DFT results

[GGA-PBEsol] Li4Zn4As3P [P-43m]: speed of sound (longitudinal, polycrystalline) = 5.226 km s⁻¹, speed of sound (shear waves, polycrystal) = 3.190 km s⁻¹, θD from elastic constants = 411.9 K
[PET-MAD-S 1.6 (machine-learned potential)] monoclinic Al3 As2 Ga1 Sb2 [No. 6]: speed of sound (longitudinal, polycrystalline) = 4.890 km s⁻¹, speed of sound (shear waves, polycrystal) = 2.786 km s⁻¹, θD from elastic constants = 311.1 K
[GFN1-xTB (tight binding)] gallium monophosphide (GaP): speed of sound (longitudinal, polycrystalline) = 5.700 km s⁻¹, speed of sound (shear waves, polycrystal) = 3.220 km s⁻¹, θD from elastic constants = 377.4 K; vs experimental value: longitudinal speed of sound 6.32 km/s (298 K), transverse speed of sound 3.75 km/s, Debye temperature 446 K (300 K)
[MEAM (force field)] Mn [Fm-3m]: speed of sound (longitudinal, polycrystalline) = 5.095 km s⁻¹, speed of sound (shear waves, polycrystal) = 2.333 km s⁻¹, θD from elastic constants = 337.1 K; vs experimental value: Mn (I-43m): longitudinal speed of sound 5.56 km/s (298 K), Debye temperature 420 K (calorimetric, Debye fit near T = 0.3 theta); Mn (complex cubic, I-43m): transverse speed of sound 3332 m/s (polycrystal)
[GGA-PBE] palladium (Pd): speed of sound (longitudinal, polycrystalline) = 4.496 km s⁻¹, speed of sound (shear waves, polycrystal) = 1.967 km s⁻¹, θD from elastic constants = 265.6 K; vs experimental value: longitudinal speed of sound 4.57 km/s (ultrasonic), transverse speed of sound 1.958 km/s (298 K, quasi-isotropic), Debye temperature 283 K (fcc, 0 K, calorimetric)
[PET-OMat-S (machine-learned potential)] InGa3N2As2 [Pm]: speed of sound (longitudinal, polycrystalline) = 4.909 km s⁻¹, speed of sound (shear waves, polycrystal) = 2.654 km s⁻¹, θD from elastic constants = 335.4 K
[PET-OMat-S (machine-learned potential)] rock-salt YN [Fm-3m]: speed of sound (longitudinal, polycrystalline) = 7.336 km s⁻¹, speed of sound (shear waves, polycrystal) = 4.526 km s⁻¹, θD from elastic constants = 606.2 K
[PET-OMAD-S+D3(BJ) (machine-learned potential)] cubic Al4 As3 P1 [No. 215]: speed of sound (longitudinal, polycrystalline) = 6.026 km s⁻¹, speed of sound (shear waves, polycrystal) = 3.266 km s⁻¹, θD from elastic constants = 389.4 K
[GGA-PBE] cubic Ge1 Sn7 [No. 215]: speed of sound (longitudinal, polycrystalline) = 3.512 km s⁻¹, speed of sound (shear waves, polycrystal) = 1.991 km s⁻¹, θD from elastic constants = 201.3 K
[MACE-MPA-0 (machine-learned potential)] trigonal B6 N1 P5 [No. 157]: speed of sound (longitudinal, polycrystalline) = 9.886 km s⁻¹, speed of sound (shear waves, polycrystal) = 5.768 km s⁻¹, θD from elastic constants = 852.4 K
[vdW-DF-C09] cubic indium mononitride (remark: doubtful): speed of sound (longitudinal, polycrystalline) = 5.253 km s⁻¹, speed of sound (shear waves, polycrystal) = 2.625 km s⁻¹, θD from elastic constants = 348.3 K; vs experimental value: InN (P63mc): Debye temperature 660 K (calorimetric, fit over narrow temperature range, heat capacity Debye fit)
[GFN1-xTB (tight binding)] monoclinic Al3 Ga1 In2 P6 [No. 8]: speed of sound (longitudinal, polycrystalline) = 5.776 km s⁻¹, speed of sound (shear waves, polycrystal) = 3.106 km s⁻¹, θD from elastic constants = 362.8 K